Computed values

phonons alone in r²SCAN, at 300 K run on Hf4InC2S in P-6m2 finished: r2SCAN electron mean free path at 300 K = 20.1 nm
phonons alone in r²SCAN, at 300 K run on Sr2GeC3H2 in R-3m finished: r2SCAN electron mean free path at 300 K = 14.8 nm
phonons alone in r²SCAN, at 300 K run on Cu2Sb in P4/nmm finished: r2SCAN electron mean free path at 300 K = 12.8 nm
phonons alone in r²SCAN, at 300 K run on Li3PdHF2 in R3m finished: r2SCAN electron mean free path at 300 K = 6.4 nm
phonons alone in r²SCAN, at 300 K run on NaHg3 in Pm-3m finished: r2SCAN electron mean free path at 300 K = 7.1 nm
phonons alone in r²SCAN, at 300 K run on CsCl-type ScIr finished: r2SCAN electron mean free path at 300 K = 110.2 nm
phonons alone in r²SCAN, at 300 K run on cubic Laves phase TaBe2 finished: r2SCAN electron mean free path at 300 K = 6.0 nm
phonons alone in r²SCAN, at 300 K run on Sr2RhH2 in I4/mmm finished: r2SCAN electron mean free path at 300 K = 7.2 nm